First-principles data

Within DFT (r2SCAN), Fe3Sb [Fm-3m, #225] is found to have an occupation n_3d per Fe atom of 6.9, a barycentre of the filled part of the Fe 3d band referenced to the Fermi energy of -2.56 eV, an occupation n_5s per Sb atom of 1.5, a barycentre of the filled part of the Sb 5s band referenced to the Fermi energy of -11.27 eV, an occupation n_5p per Sb atom of 3.8 and a barycentre of the filled part of the Sb 5p band referenced to the Fermi energy of -5.19 eV.
Within r²SCAN+rVV10, Y4Sb3 [I-43d, #220] is found to have an occupation n_4d per Y atom of 2.2, a barycentre of the filled part of the Y 4d band referenced to the Fermi energy of -2.45 eV, an occupation n_5s per Sb atom of 1.5, a barycentre of the filled part of the Sb 5s band referenced to the Fermi energy of -9.92 eV, an occupation n_5p per Sb atom of 3.8 and a barycentre of the filled part of the Sb 5p band referenced to the Fermi energy of -3.14 eV.
Within DFT (r2SCAN), Ba2Ni3As4 [Fmmm] is found to have an occupation n_4p per As atom of 4.0 and a barycentre of the filled part of the As 4p band referenced to the Fermi energy of -2.97 eV.
YRh3Sn2 [P6mm, #183] was studied in DFT (r2SCAN), where its occupation n_5p per Sn atom equals 2.6 and its barycentre of the filled part of the Sn 5p band referenced to the Fermi energy equals -3.65 eV.